First-principles data

Task: estimate the RPBE on r2SCAN geometries result for the N primary knock-on atom (PKA) in disilicon dinitride oxide (Si2N2O) (sinoite-type, c < b < a setting, 3-coordinated by Si, 200-atom cell, T = 0 K, PKA direction ~3° from [100], 59° from the closest bond direction, passing 1.1 Å from the O atom 2.5 Å ahead, one run, E_PKA = 18.8 eV) (remark: not checked against measurements).
Answer: potential energy over the perfect crystal's (at the trajectory's highest frame) 14.65 eV

Q: What does RPBE on r2SCAN geometries give for the O primary knock-on atom (PKA) in indium gallium zinc oxide (InGaZnO4) (layered Ga/Zn-ordered structure (b < a < c), PKA bonded to 2 Ga and 2 Zn, 182-atom supercell at 0 K, recoil along [0.54 1 0.46], 52° from aiming at a bonded neighbour, passing 1.1 Å from the In atom 4.6 Å ahead, one trajectory after a 14.3 eV recoil) (remark: not checked against measurements; may be off, as a trajectory didn't conserve energy well; may depend on the k-points and the cell's size)?
A: The potential energy over the perfect crystal's (at the trajectory's highest frame) is 10.72 eV.